Calculated properties

Calculations on In₄SnTe₄ (space group I4̄) (temperature: 300) with Boltzmann equation in r2SCAN+rVV10 yield a mean lattice thermal conductivity at 300 K by the Boltzmann equation in r2SCAN of 2.71 W/(m K), a lattice thermal conductivity in its worst direction at 300 K by the Boltzmann equation in r2SCAN of 2.32 W/(m K), a ratio of the best direction's lattice thermal conductivity to the worst's at 300 K by the Boltzmann equation in r2SCAN of 1.25, a mean width of the phonons, as a share of their frequency, at 300 K by the Boltzmann equation in r2SCAN of 1.40 % and a share of the lattice thermal conductivity that is tunnelling between modes at 300 K by the Boltzmann equation in r2SCAN of 2.00 %.